Computed values

Li$_{4}$Mg$_{4}$Bi$_{3}$As (#215) was studied in PET-OMAD-S (machine-learned potential), where its bulk modulus B equals 35 GPa.
The neutral H interstitial in Ba$_{2}$Pd$_{6}$AlB (#12) (simulation box of 30 atoms) was studied in r²SCAN+rVV10, where its electronic density of states near the Fermi level (within about 0.4 eV) equals 0.371 states/eV per atom.
Within PBEsol, ordered Hg$_{0.4}$Zn$_{0.6}$Te (100) (#119) (6.6 Å thick film) is found to have an electron affinity χ of 3.95 eV.
Within HSE06, ordered Hg$_{0.2}$Zn$_{0.8}$Te (100) (#119) (6.5 Å thick film) is found to have a mean NN distance of 2.641 Å, a geometric slab thickness excluding atomic radii of 4.949 Å and a shortest interatomic distance d$_{min}$ of 2.607 Å.
InAlSe$_{3}$ (#160) was studied in rVV10, where its hole eff. mass (directional harmonic avg.) equals 0.715 mₑ, its isotropic shear modulus μ (Hill approximation) equals 16.12 GPa, its VRH-averaged elastic modulus E equals 42.02 GPa, its C$_{11}$ equals 84.93 GPa and its C$_{12}$ equals 29.38 GPa.
Within PBEsol, a neutral Pd interstitial in BaMgPdZn (#160) (32-atom host supercell, chemical potentials taken from the elemental phases) is found to have an E$_{f}$ of -0.19 eV.
Within PBEsol, Y$_{6}$Ga$_{2}$Se$_{9}$S$_{3}$ (#1) (remark: doubtful) is found to have a hole eff. mass (directional harmonic avg.) of 0.494 mₑ.
The (11-20) surface of CdS (R3m) (8.2 Å film) was studied in LDA (remark: doubtful: it includes the strain energy of another functional's geometry), where its surface energy σ equals 0.50 J/m².